DFT results

HISS predicts that the fluorine-oxygen pair (F$_{i}$–O$_{i}$) in diamond cubic silicon (total spin moment of 0 μB in the +1 charge state and 1 μB in the 0 charge state) (remark: one charge is never the lowest (negative U); such barriers missed their lab check, and real ones can be far lower) has a classical activation energy for hole capture at charge 0, from the CC diagram of 0.84 eV. DD-r²SCAN gives interstitial indium (In$_{i}$) in zinc-blende indium phosphide (total spin moment of 1 μB in the +2 charge state and 0 μB in the +1 charge state) (remark: such barriers missed their lab check, and real ones can be far lower) an electron capture barrier E$_{b}$ (classical, CCD, initial charge state q = +2) of 0.42 eV, a Marcus barrier for electron capture in charge state +2 of 0.22 eV, a classical activation energy for hole capture at charge +1, from the CC diagram of 0.54 eV and a nonradiative hole capture barrier in the Marcus approximation, charge state +1 before capture of 0.68 eV. HISS gives a molybdenum-for-aluminum substitution (Mo$_{Al}$) in alpha-aluminum oxide in R-3c (total spin moment of 1 μB in the -2 charge state and 0 μB in the -3 charge state) (remark: such barriers missed their lab check, and real ones can be far lower) an electron capture barrier E$_{b}$ (classical, CCD, initial charge state q = -2) of 0.04 eV and a Marcus barrier for electron capture in charge state -2 of 0.04 eV. DD-r²SCAN predicts that C on O's site next to interstitial H in bixbyite In2O3 in Ia-3 (net spin 1 μB at charge 0 and 0 μB at charge -1) (remark: one charge is never the lowest (negative U); the carrier changes its orbital on the way; the host also self-traps holes; from an extrapolated curve; such barriers missed their lab check, and real ones can be far lower) has a classical activation energy for hole capture at charge -1, from the CC diagram of 1.83 eV. HISS predicts that a sodium-for-gallium substitution (Na$_{Ga}$) in beta-gallium(III) oxide (at the Ga site with 6 O neighbors (average distance 2.00 Å), spin moment 1 μB in the +1 charge state and 0 μB in the 0 charge state) (remark: the host also self-traps holes; from an extrapolated curve; such barriers missed their lab check, and real ones can be far lower) has a classical activation energy for hole capture at charge 0, from the CC diagram of 0.01 eV. HISS predicts that the aluminum-aluminum pair (Al$_{Ge}$–Al$_{Ge}$) in α-germanium (total spin moment of 0 μB in the 0 charge state and 1 μB in the -1 charge state) (remark: a lower electronic state was found; the pair isn't bound at some charges; the carrier changes its orbital on the way; from an extrapolated curve; such barriers missed their lab check, and real ones can be far lower) has an electron capture barrier E$_{b}$ (classical, CCD, initial charge state q = 0) of 0.29 eV. HISS gives a germanium-for-hafnium substitution (Ge$_{Hf}$) in HfZrO$_{4}$ (HZO) in Pc (total spin moment of 1 μB in the -1 charge state and 0 μB in the -2 charge state) (remark: one charge is never the lowest (negative U); the host also self-traps holes; such barriers missed their lab check, and real ones can be far lower) a classical activation energy for hole capture at charge -2, from the CC diagram of 1.85 eV and a nonradiative hole capture barrier in the Marcus approximation, charge state -2 before capture of 1.48 eV. HISS predicts that Al on Si's site next to a vacancy of N in beta-Si3N4 in P63/m (on the N site with 3 Si neighbours at a mean 1.73 Å, net spin 1 μB at charge +1 and 0 μB at charge 0) (remark: one charge is never the lowest (negative U); the carrier changes its orbital on the way; from an extrapolated curve; such barriers missed their lab check, and real ones can be far lower) has an electron capture barrier E$_{b}$ (classical, CCD, initial charge state q = +1) of 1.79 eV and a classical activation energy for hole capture at charge 0, from the CC diagram of 0.04 eV. DD-r²SCAN gives Sn on Hf's site next to interstitial H in monoclinic HfO2 in P21/c (net spin 0 μB at charge +1 and 1 μB at charge 0) (remark: one charge is never the lowest (negative U); from an extrapolated curve; such barriers missed their lab check, and real ones can be far lower) an electron capture barrier E$_{b}$ (classical, CCD, initial charge state q = +1) of 0.05 eV. r²SCAN predicts that the magnesium-vacancy pair (Mg$_{Al}$–v$_{Al}$) in 2H-aluminum nitride (spin-polarized, total moment 2 μB at charge state +2 and 1 μB at charge state +1, not the lowest-energy structure but a metastable one at charge state +1) (remark: the same atoms are lower as another defect; one charge is never the lowest (negative U); such barriers missed their lab check, and real ones can be far lower) has a classical activation energy for hole capture at charge +1, from the CC diagram of 0.06 eV and a nonradiative hole capture barrier in the Marcus approximation, charge state +1 before capture of 0.05 eV. HSE06 predicts that As on O's site in wurtzite ZnO in P63mc (net spin 1 μB at charge 0 and 0 μB at charge -1) (remark: such barriers missed their lab check, and real ones can be far lower) has an electron capture barrier E$_{b}$ (classical, CCD, initial charge state q = 0) of 0.00 eV, a Marcus barrier for electron capture in charge state 0 of 0.00 eV and a nonradiative hole capture barrier in the Marcus approximation, charge state -1 before capture of 0.73 eV. r²SCAN gives the arsenic-nitrogen pair (As$_{N}$–N$_{i}$) in wurtzite gallium nitride in P6$_{3}$mc (spin-polarized, total moment 0 μB at charge state +1 and 1 μB at charge state 0, not the lowest-energy structure but a metastable one at charge state +1) (remark: the pair isn't bound at some charges; such barriers missed their lab check, and real ones can be far lower) an electron capture barrier E$_{b}$ (classical, CCD, initial charge state q = +1) of 0.46 eV, a Marcus barrier for electron capture in charge state +1 of 0.54 eV, a classical activation energy for hole capture at charge 0, from the CC diagram of 0.24 eV and a nonradiative hole capture barrier in the Marcus approximation, charge state 0 before capture of 0.20 eV. HSE06 predicts that the germanium-vacancy pair (Ge$_{Si}$–v$_{O}$) in α-quartz silica in P3$_{2}$21 (total spin moment of 1 μB in the -1 charge state and 0 μB in the -2 charge state) (remark: the same atoms are lower as another defect; such barriers missed their lab check, and real ones can be far lower) has an electron capture barrier E$_{b}$ (classical, CCD, initial charge state q = -1) of 0.16 eV and a Marcus barrier for electron capture in charge state -1 of 0.15 eV. HISS gives an aluminum-for-titanium substitution (Al$_{Ti}$) in anatase titanium dioxide (total spin moment of 2 μB in the +1 charge state and 1 μB in the 0 charge state) (remark: the same atoms are lower as another defect; the carrier changes its orbital on the way; from an extrapolated curve; such barriers missed their lab check, and real ones can be far lower) an electron capture barrier E$_{b}$ (classical, CCD, initial charge state q = +1) of 0.47 eV. DD-r²SCAN predicts that interstitial oxygen (O$_{i}$) in hexagonal lanthana (total spin moment of 1 μB in the -1 charge state and 0 μB in the -2 charge state) (remark: one charge is never the lowest (negative U); the carrier changes its orbital on the way; such barriers missed their lab check, and real ones can be far lower) has an electron capture barrier E$_{b}$ (classical, CCD, initial charge state q = -1) of 1.03 eV and a Marcus barrier for electron capture in charge state -1 of 1.20 eV. DD-r²SCAN predicts that the silicon-oxygen pair (Si$_{C}$–O$_{i}$) in 4H-silicon carbide (at the k site of C, total magnetic moment 1 μ_B for q = +1 and 0 μ_B for q = 0) (remark: one charge is never the lowest (negative U); from an extrapolated curve; such barriers missed their lab check, and real ones can be far lower) has a classical activation energy for hole capture at charge 0, from the CC diagram of 0.22 eV.